Simulation summary

* Cu2MgSnTe4 [I-42m]: r²SCAN+rVV10 compression modulus 50 GPa